## tetragonal Hf₂CN [P4/mmm], biaxially strained by -1.6% in the (001) plane
revTPSS results
density of states within about 0.2 eV of the Fermi level: 0.213 states/eV per atom
mean Fermi velocity: 9.188 10⁵ m/s
mean in-plane stress, positive in tension: -11.65 GPa

## Mn2RhCo [Fm-3m]
PBEsol results
density of states within about 0.2 eV of the Fermi level: 0.709 states/eV per atom
mean Fermi velocity: 3.304 10⁵ m/s
spin polarisation near the Fermi level: 78.32 %
largest spin moment on one atom: 3.060 μB

## trigonal NbMoCN [P3m1]
LDA results
density of states within about 0.2 eV of the Fermi level: 0.391 states/eV per atom
mean Fermi velocity: 3.300 10⁵ m/s

## tetragonal Zn₄ZrP₂Sb₂ [P4/mmm], constrained to the Zn₄ZrP₂As₂ lattice
LDA results
density of states within about 0.2 eV of the Fermi level: 0.226 states/eV per atom

## fluorite IrO₂
LAK results
density of states within about 0.2 eV of the Fermi level: 0.446 states/eV per atom
mean Fermi velocity: 4.670 10⁵ m/s

## monoclinic PdCoGeSi [Pm]
PBE results
density of states within about 0.2 eV of the Fermi level: 0.320 states/eV per atom

## orthorhombic Ag₈S [Immm], input symmetry Immm
rSCAN results
density of states within about 0.2 eV of the Fermi level: 0.157 states/eV per atom

## monoclinic CuInTe₂ [C2/m], biaxially strained by +0.5% in the (100) plane
PBE results
density of states within about 0.2 eV of the Fermi level: 0.660 states/eV per atom
mean Fermi velocity: 5.688 10⁵ m/s
energy relative to the unstrained cell: 0.174 meV/atom
mean in-plane stress, positive in tension: 0.367 GPa